DFT results

compound  space group  case  method  remark  result
diamond cubic Si  Fd-3m  Ag on Si's site, net spin 1 μB at charge 0 and 2 μB at charge -1  HISS  the spin is unsure; the carrier changes its orbital on the way; such barriers missed their lab check, and real ones can be far lower  Marcus barrier for electron capture in charge state 0 0.43 eV
monoclinic HfO2  P21/c  Si on Hf's site, net spin 0 μB at charge 0 and 1 μB at charge -1, in a metastable form at charge 0  HISS  other motions may carry the capture; one vibration describes it poorly; the host also self-traps holes; from an extrapolated curve; such barriers missed their lab check, and real ones can be far lower  Marcus hole-capture barrier, q = -1 0.63 eV